| formula | symmetry | functional | result |
|---|---|---|---|
| hexagonal LaRh6SiAs3 | P-6m2 | r2SCAN meta-GGA | principal component of the electric field gradient at the lanthanum site -3.38 ×10²¹ V/m²; asymmetry parameter η of the La EFG tensor 0.00; magnitude of the La quadrupole coupling constant 16.8 MHz; highest ν_NQR(La) 3.61 MHz; principal component of the electric field gradient at the silicon site -0.19 ×10²¹ V/m²; asymmetry parameter η of the Si EFG tensor 0.00 |
| Hf3Ni2Ir | Cmmm | r2SCAN meta-GGA | density of electronic states at ε_F 0.63 per eV per atom |
| Ca3Se2S | P-3m1 | r2SCAN+rVV10 | principal component of the electric field gradient at the selenium site 1.02 ×10²¹ V/m²; asymmetry parameter η of the Se EFG tensor 0.00; principal component of the electric field gradient at the sulfur site -0.87 ×10²¹ V/m²; asymmetry parameter η of the S EFG tensor 0.00; magnitude of the S quadrupole coupling constant 1.46 MHz; highest ν_NQR(S) 0.731 MHz |
| hexagonal Y4P3Te | P63/mmc | r2SCAN meta-GGA | average Bader charge of Y 1.81 e; average Bader charge of P -1.95 e; average Bader charge of Te -1.37 e |
| monoclinic C6H2Cl4 | P21/c | HSE06 hybrid DFT | calculated electronic band gap 4.5 eV |
| monoclinic RhAg2Au8 | C2/m | r2SCAN meta-GGA | 450 nm reflectance 55 %; 550 nm reflectance 65 %; 633 nm reflectance 72 %; 650 nm reflectance 73 % |
| monoclinic rhodium trifluoride (RhF3) | C2/c | HSE06 hybrid DFT | calculated electronic band gap 2.4 eV |
| monoclinic C26H38N6Ni | C2/m | r2SCAN+rVV10 | cell volume per atom 9 Å3/atom |
| orthorhombic V3W2Mo3 | Immm | r2SCAN meta-GGA | absorption cross section per unit volume of a small sphere in water from 400 to 700 nm 10 μm²/μm³; absorption cross section per unit volume of a small sphere in water from 700 to 1350 nm 3.9 μm²/μm³ |
| monoclinic Ac2MnSnS6 | P21/c | r2SCAN meta-GGA | barycentre of the filled part of the Sn 5s band referenced to the valence band edge E_v -8.30 eV; number of electrons in occupied 5p states per Sn atom 1.9; number of electrons in occupied 3p states per S atom 4.7; barycentre of the filled part of the S 3p band referenced to the valence band edge E_v -2.52 eV |
| monoclinic RbPaBr5 | C2/c | r2SCAN+rVV10 shifted to the HSE06 gap | direct optical absorption onset E_onset at 1 μm⁻¹ 4.44 eV; calculated energy difference ΔE (absorption onset minus band gap) 1.22 eV; direct optical absorption onset E_onset at 10 μm⁻¹ 5.82 eV; α_dir(589 nm) 0.00 per μm; limiting efficiency of a 0.5-micrometre-thick solar cell based on the direct absorption spectrum 0.2 % |
| Sc6MgIn | P4/mmm | r2SCAN meta-GGA | mean Bader basin volume V_Bader of Sc 20.7 Å³; mean Bader basin volume V_Bader of Mg 25.4 Å³; mean Bader basin volume V_Bader of In 40.9 Å³ |
| BaSrAuZn | F-43m | r2SCAN meta-GGA | 450 nm reflectance 44 %; 550 nm reflectance 57 %; 633 nm reflectance 57 %; 650 nm reflectance 57 % |
| tetragonal Sc3MgIr2 | P4/mmm | r2SCAN meta-GGA | cell volume per atom 19 Å3/atom |
| BaH2P2O6·2H2O | C2221 | r2SCAN meta-GGA | n-type DOS effective mass 0.99 m_e; effective density of states for electrons at T = 300 K 2.5e+19 cm⁻³; E_CB2 − E_CB1 0.23 eV; hole mass 2.9 m_e; hole DOS mass m_dh 11 m_e; effective density of states in the valence band at 300 K 9.4e+20 cm⁻³ |
| tetragonal MgIn3 | P4/mmm | r2SCAN meta-GGA | cell volume per atom 25 Å3/atom |
| orthorhombic Zr3CP | Cmcm | r2SCAN meta-GGA | L* value 75; a* coordinate in CIELAB color space 2; CIE b* 4; CIELAB chroma C* 4 |
| YAcO2Se | P4mm | r2SCAN meta-GGA | electron eff. mass (ab plane) 0.75 m_e; m_e*[001] 0.98 m_e |
| monoclinic ZrSnBr6 | C2/m | r2SCAN+rVV10 | formation energy -1.3 eV per atom |
| monoclinic InTeF | P21/m | r2SCAN+rVV10 | closest In–F contact distance 2.08 Å; closest In–Te contact distance 2.83 Å |
| tetragonal AlPTe4 | P-42c | r2SCAN+rVV10 shifted to the HSE06 gap | refractive index at 589 nm (E ⊥ c) 4.20; n_c(589 nm) 4.44 |
| tetragonal Sr2TiRh4As3 | P-4m2 | r2SCAN meta-GGA | plasma energy ħω_p 2.43 eV; root-mean-square Fermi velocity 2.83 ×10⁵ m/s; ρλ 26.5 ×10⁻¹⁶ Ω m²; ω_p,min 1.68 eV; plasma frequency along the direction where it is highest 2.73 eV; product of resistivity and electron mean free path along the most favourable axis 22.1 ×10⁻¹⁶ Ω m² |
| orthorhombic Sr2Au5Zn5 | Pmmm | r2SCAN meta-GGA | hyperbolic bandwidth 0.00 eV; ⟨ε_2^inter⟩ (800–2500 nm) 33 |
| MgCd4S5 | I-4 | HSE06 hybrid DFT | calculated smallest valence-to-conduction band separation at the same k-point 2.59 eV; calculated E_gap with SO coupling 2.58 eV |
| triclinic TiPN3 | P-1 | r2SCAN meta-GGA | formation energy -1.0 eV per atom |
| monoclinic Rb2TlI3 | C2/m | r2SCAN+rVV10 | mean Bader basin volume V_Bader of Rb 30.4 Å³; mean Bader basin volume V_Bader of Tl 35.1 Å³; mean Bader basin volume V_Bader of I 59.9 Å³ |
| cubic K2LiEuCl6 | Fm-3m | HSE06 hybrid DFT | calculated smallest valence-to-conduction band separation at the same k-point 2.48 eV |
| orthorhombic Sr5Pt2Ag2 | Cmce | r2SCAN meta-GGA | formation energy -0.5 eV per atom |
| La3Pd4Al2 | C2/m | r2SCAN meta-GGA | elastic constant C46 1.4 GPa |
| tetragonal TaAuZn | P4/nmm | r2SCAN meta-GGA | compression modulus 158 GPa |
| KCdScCl6 | P-31c | r2SCAN+rVV10 | energy separation between the two highest valence bands 0.00 eV |
| tetragonal Sc5Ge3 | I4/mcm | r2SCAN meta-GGA | resistivity × MFP, worst axis 39.5 ×10⁻¹⁶ Ω m²; current spin polarization 13 % |